Computed values

Q: What does AM05 give for Cu3Au-type NbIr3?
A: The D(E) averaged from about 0.4 eV below to about 0.4 eV above E_F is 0.427 states/eV per atom.

Q: What does GGA-PBEsol give for Pt2AgAu5 (space group I4/mmm)?
A: The D(E) averaged from about 0.4 eV below to about 0.4 eV above E_F is 0.445 states/eV per atom, the max. Γ phonon freq. (computed cell) is 178.8 cm-1 and the energy of mixing ΔE_mix (reference states: PtAg3 and PtAu3, both in space group Pm-3m) is -17.83 meV per atom.